A surface Rh atom (bonded to 9 Rh, and to C of the adsorbate; 0.1 Å above the adsorbate-free surface's top heavy atom; one of 2 alike) beside reacted thiophene (rearranged) on bare Rh(111) (coverage 1.01 per nm²) was studied in r²SCAN+rVV10 (remark: other products may be lower), where its shortest bond length Rh-Rh equals 2.63 Å, its longest bond length Rh-Rh equals 2.84 Å and its bond length Rh-C (to the adsorbate) equals 2.06 Å.

An O atom (bonded to Ru; one of 2 alike) of intact adsorbed RuO4 on OH-terminated m-HfO₂(1̄11) (terminal OH: 2.3 nm⁻², bridging OH: 2.3 nm⁻²) (coverage 0.76 per nm²) was studied in PBEsol ΔSCF on r²SCAN+rVV10 geometries (remark: its lab check passed, but had no case like this; less sure, as electrons probably drifted into a level that the hole pulls down), where its core-level O 1s binding energy (from the vacuum level of the adsorbate-free surface, calibrated to one measured line) equals 536.23 eV and its core-level O 1s binding-energy shift (relative to the substrate's own line) equals 0.88 eV.

A Ga atom (bonded to 4 O; 2.59 Å from the defect) at an O vacancy (charge +2; the missing O was bonded to 1 Ga and 2 Zn; nearest metals Zn at 2.1 Å, Ga at 2.5 Å, Zn at 2.5 Å, Ga at 2.6 Å and Ga at 3.7 Å) in non-crystalline Ga-Zn oxide of metal composition Ga:Zn = 1:2 was studied in LAK on r²SCAN geometries (remark: such values missed their lab check; a learned potential made the glass), where its quadrupole coupling C_Q of ⁷¹Ga equals -12.8 MHz.

The reaction Y-O + HF → Y-F + H-O of one molecule with one Y-O bond in amorphous Y2Si2O7 (at one 2.44 Å bond picked as typical, with the attacked Y bonded to 7 O, and the leaving O to 1 Si and 2 Y at angles of 102° and 136° to the bond) was studied in r²SCAN+rVV10 (remark: this method missed its lab check on reaction energies; a learned potential made the glass; other bonds change too; the search is unsure in glasses with a metal; the molecule falls apart with no barrier), where its reaction energy (from the free gas and the empty glass, negative if favourable) equals -0.68 eV.

Within LAK on r²SCAN geometries, an H atom (of a hydroxyl; nearest O at 0.989 and 1.73 Å; its O has Zn at 2.10 Å (which has 4 O), In at 2.16 Å (6 O), In at 2.25 Å (6 O)) at interstitial H (charge +1; as a hydroxyl; nearest metals Zn at 2.4 Å, Zn at 2.5 Å, Ga at 2.6 Å, In at 2.7 Å and In at 2.8 Å) in amorphous In-Ga-Zn-O (In:Ga:Zn = 4:2:3) (remark: such values missed their lab check, which had only other elements; a learned potential made the glass) is found to have a quadrupole coupling C_Q of ²H of 0.214 MHz and a field-gradient asymmetry η of 0.03.

Within PBE0-D3(BJ)/SMD//B3LYP-D4 with 12 explicit outer waters, the aqueous ligand substitution [WO₂(OH)₂(H₂O)₂] + H₄SiO₄ → [WO₂(H₃SiO₄)(OH)(H₂O)₂] + H₂O (ligand, in any protonation state: silicate) (remark: not checked against measurements, and ωB97M-V/SMD's mean absolute error on binding constants is 1.8 log units) is found to have a log10 of the equilibrium constant at 25 °C of 0.9.

the gas-phase dissociative ionization e⁻ + RuO2H → RuO2 + H⁺ + 2 e⁻ was studied in CCSD(T)//ωB97X-D3(BJ) (remark: not checked against measurements; some of this molecule's thresholds have a large triples correction), where its thermochemical threshold energy at 0 K equals 16.26 eV.

the gas-phase reaction InMe2Cl + H2O → InMeCl(OH) + CH4 was studied in transition-state theory on CCSD(T)//PBE0-D3(BJ) (remark: not checked against measurements; the barrier from the reactants' complex may be much higher), where its log10 of the rate per molecule in s⁻¹ under 100 Pa of the co-reactant (200 °C) equals -4.3, its log10 of the rate per molecule in s⁻¹ under 100 Pa of the co-reactant (300 °C) equals -3.0 and its log10 of the rate per molecule in s⁻¹ under 100 Pa of the co-reactant (400 °C) equals -2.1.

interstitial F at the asymmetric 52.2° grain boundary (3 -4 0)/(2 -11 10) (Σ75) in fcc Cu (site ranked 45 of 62 from the most stable by a learned potential, 1.04 solute atoms per nm²) was studied in RPBE (remark: not checked against measurements; the solute changed the boundary's structure), where its segregation energy from its most stable site in bulk Cu (negative if bound) equals -0.31 eV.

ZnO (wurtzite), Ca content 33.3% of cation sites (stress-free, one quasi-random Zn32Ca16O48 cell) was studied in r²SCAN+rVV10, where its effective coordination number of Zn equals 4.0, its mean bond length of Zn equals 1.984 Å, its effective coordination number of Ca equals 4.1, its mean bond length of Ca equals 2.224 Å, its effective coordination number of O equals 3.7 and its mean bond length of O equals 2.032 Å.

Within DFT-r2SCAN, the (401)[010] symmetric tilt grain boundary in rutile SnO2 (remark: from thin grains and few k-points, so it can be tenths of an eV off; the two grains' band edges are offset, which narrows the gap; a lower structure may exist) is found to have a highest occupied level relative to the bulk valence band maximum of 0.45 eV and a lowest empty level relative to the bulk conduction band minimum of 0.00 eV.

Within transition-state theory on optB88-vdW//r²SCAN+rVV10, tetrakis(dimethylamido)molybdenum adsorbed on a full inhibitor layer of butanethiol (bound by BuSH → C4H9S* + ½ H2; 5.6 per nm²) on clean TiN(100) (1.78 nm² cell, gas at 10 Pa) (remark: not checked against measurements; the reference layer relaxed to a lower form; with estimated vibrations) is found to have a log10 of the equilibrium fractional coverage by the intact molecule, ignoring reactions (250 °C) of -7.8.

Within ωB97M-V//r²SCAN+rVV10, the reaction Zr* + 4 F* + 2 Hhfac(g) → Zr vacancy + ZrF2(hfac)2(g) + 2 HF(g) at a top Zr atom (originally bonded to 6 F) on amorphous ZrF₄ model (1.39 nm² cell) (remark: r2SCAN+rVV10 missed its lab check on which materials etch; one site of one small amorphous model) is found to have an overall reaction energy per atom removed of 2.46 eV.

Within RPBE//r²SCAN+rVV10, the reaction H2 → H* + H* (with one H going to the surface's O) on (2×1)-O/Mo(110) with 1/2 ML of O at 3-fold sites (1.12 nm² cell) (remark: r2SCAN+rVV10 missed its lab check on barriers) is found to have an activation barrier (from the adsorbed state) of 0.66 eV and a transition-state energy (relative to the separated reactants) of 0.88 eV.

Within DFT-r2SCAN, ruthenium diffusing by the vacancy mechanism in tantalum nitride (TaN) (P6̄m2) (on N's site, paired with a vacancy of N) (remark: not checked against measurements; activation energies built on it missed their lab check) is found to have a migration barrier (within the (001) plane) of 4.24 eV, a upper bound on the migration barrier (in all three dimensions) of 5.21 eV and a top of the highest hop in which the guest moves (above the lowest guest-vacancy pair) of 1.88 eV.

Within optB88-vdW//rev-vdW-DF2, the reaction Sc(acac)3(g) + 3 [Al(N(CH3)2)3]2(g) → Al3Sc(s) + 3 Al(N(CH3)2)2(acac)(g) + 12 CH3NCH2(g) + 6 H2(g) (acac: acetylacetonate) (remark: this method missed its lab check, putting depositions too far uphill) is found to have an electronic reaction energy of 22.52 eV, a reaction free energy with each gas at 1 bar (200 °C) of 7.23 eV, a reaction free energy with each gas at 1 bar (300 °C) of 4.54 eV and a reaction free energy with each gas at 1 bar (400 °C) of 1.83 eV.